compound & symmetry & case & functional & remark & result \\
\hline
Ga$_2$Sc$_3$N$_5$ & C2/m, monoclinic & -0.75% biaxial strain in the (001) plane & WC & doubtful & m$_e$* 0.45 m_0 \\
SrCaTi2O6 & I-42m & -3.6% biaxial strain in the (001) plane & r²SCAN & - & ε$_⊥$ (normal to the (001) plane) 2.772 % \\
VTa$_2$N$_3$ & P$\bar{6}$, hexagonal & - & GGA-PBE & - & E$_f$ -1.08 eV/atom \\
La3Ag3Si2Ge & P-6 & -0.5% biaxial strain in the (0001) plane & GGA-PBE & doubtful & DOS near E$_F$ (about ±0.2 eV) 0.172 states/eV per atom \\